Computed values

With r2SCAN on r2SCAN+rVV10 geometries, we obtain for a C atom (in C6H18HfN3; bonded to 3 H and N; one of 6 alike) of the adsorbed product of the step O-H* + HfCp(NMe2)3 → O-Hf(NMe2)3* + CpH on α-cristobalite SiO2(101) surface with 4.9 single silanol groups per nm² (0.61 nm⁻² coverage) (remark: the product may have lower forms) a Bader charge on C in the ground state of 0.37 e, a QTAIM charge of C in the presence of the core hole, including the hole's charge of -0.78 e, a number of electrons gained by the adsorbate on core-hole formation from Bader analysis, which overestimates the charge transfer of 0.10 and a spread of the C 1s initial-state shifts across like atoms (highest minus lowest) of 0.33 eV.
Calculations on a C atom (in C8H24N4Ta; bonded to 3 H and N; one of 8 alike) of reacted Ta(NMe2)5 (split into C8H24N4Ta (on Ru) and C2H6N (on Ru)) on clean Ru(0001) (0.99 nm⁻² coverage) with r2SCAN on r2SCAN+rVV10 geometries (remark: other products may be lower) yield a Bader charge on C in the ground state of 0.30 e, a QTAIM charge of C in the presence of the core hole, including the hole's charge of -0.83 e, a number of electrons gained by the adsorbate on core-hole formation from Bader analysis, which overestimates the charge transfer of 0.69 and a spread of the C 1s initial-state shifts across like atoms (highest minus lowest) of 0.49 eV.